Within r2SCAN+rVV10, the (010) face of SrMg2CrN4 (Pmn21) (11.2-Å-thick slab) is found to have an ionization energy of 4.24 eV. A K dopant on a La site (K_La) (site 1 of 2) in La6Sb5Se (C2/m) (on 1 of 18 sublattice sites) was studied in r2SCAN, where its lattice constant a equals 7.985 Å, its lattice constant b equals 13.82 Å, its lattice constant c equals 7.976 Å, its mean distance from the doped site to its 6 nearest neighbours equals 3.376 Å and its change in volume per atom equals 1.155 %. Within HSE06, the (100) face of Pt4Si (P4/nmm) (7.9-Å-thick slab) (remark: doubtful) is found to have a density of states within about 0.2 eV of the Fermi level of 0.383 states/eV per atom. Within SCAN0, KLiSe (P4/nmm) is found to have a calculated band gap of 4.66 eV. Within PBEsol, a sheet of ZrS2Br2 is found to have an ionization energy of 6.14 eV. Within r2SCAN, a Pb dopant on a Zr site (Pb_Zr) (14-fold site) in Zr3AlN (Cmcm) (doped with 16.7% lead) is found to have a density of states within about 0.4 eV of the Fermi level of 0.551 states/eV per atom. KAgReBr5Cl (P1) was studied in r2SCAN, where its mean distance from Br to its nearest neighbour equals 2.526 Å. Within rVV10, a sheet of RuSe2 (C2/m) (2 layers) is found to have an electron affinity of 4.58 eV. Within HSE06, the (10-11) face of Ba2SeH2 (P-3m1) (13.9-Å-thick slab) is found to have a distance between the film's outermost nuclei of 12.93 Å and a shortest distance between two atoms of 2.471 Å. Within r2SCAN, a Sn dopant on a Ti site (Sn_Ti) in C54 TiSi2 (Fddd) (on 1 of 12 sublattice sites) is found to have a density of states within about 0.4 eV of the Fermi level of 0.355 states/eV per atom. Within HSE06, the (100) face of Zr6MoAg (C2/m) (4.7-Å-thick slab) is found to have a density of states within about 0.2 eV of the Fermi level of 0.788 states/eV per atom. Within LDA, the (100) surface of Ni4ZnAl (C2/m) (3.8 Å film) is found to have a density of states within about 0.2 eV of the Fermi level of 1.063 states/eV per atom. Within r2SCAN, an Y dopant on a Sr site (Y_Sr) (site 1 of 2) in Sr2Ag2SeTeF2 (P4mm) (on 1 of 8 sublattice sites) is found to have a calculated widest gap near the Fermi level of 1.403 eV and a calculated gap between filled and empty levels of 0.000 eV. A (110) film of MgZrZn2 (thickness ~12 Å, Ag replacing the outermost Mg atoms) was studied in PBEsol, where its density of states within about 0.2 eV of the Fermi level equals 0.580 states/eV per atom. Within PBEsol, Fr3Cu3Sb2 (R-3m) (remark: doubtful) is found to have a mean electronic relative permittivity of 8.091 and a long-wavelength refractive index (mean over directions) of 2.844. A (100) film of Ta4WC5 (approximately 14 Å thick, {211} in cubic notation, with vanadium replacing the outermost tantalum) was studied in r2SCAN, where its net moment equals 0.09 μB/atom. The (110) surface of Heusler TiCo2Sn (Fm-3m) (6.4 Å film) was studied in PBEsol, where its calculated band gap equals 0.00 eV. A neutral Mo vacancy (Vac_Mo) in VMo2NbO8 (Cmmm) (24-atom cell, chemical potentials of the pure elements) was studied in MS1 (remark: not the ground state; doubtful: it includes the strain energy of another functional's geometry), where its defect formation energy equals 2.94 eV. As substituting for Fe (next to 4 Fe and 4 Ga) in D03 Fe3Ga (Fm-3m) (1 in 24) was studied in r2SCAN+rVV10 (remark: doubtful), where its net spin moment of the cell equals 58.39 μB. Within vdW-DF-cx, the (110) face of MoRh2Al (P4/mmm) (9.9-Å-thick slab) is found to have a density of states within about 0.2 eV of the Fermi level of 0.800 states/eV per atom. Within rev-vdW-DF2, Zr3Ta2WC6 (P1) is found to have a density of states within about 0.4 eV of the Fermi level of 0.304 states/eV per atom. Within r2SCAN, the (11-20) surface of In3GaTe4 (R-3m) (8.6 Å film) is found to have a density of states within about 0.2 eV of the Fermi level of 0.307 states/eV per atom. 6R-TaS2 was studied in PBEsol+D3(BJ), where its density of states within about 0.4 eV of the Fermi level equals 0.482 states/eV per atom. A neutral Au vacancy (V_Au) (site 5 of 5) in PtAu15 (P-6m2) (32-atom supercell) was studied in r2SCAN, where its mean outward shift of the defect site's first shell of neighbours equals -0.042 Å and its largest shift of a host atom equals 0.183 Å.